| Crystal | Space group | Theory | Formation energy [eV/atom] |
|---|---|---|---|
| cubic MnRhTe | No. 216 | r²SCAN | -0.45 |
| SrAlO2F | P3 | r²SCAN | -3.46 |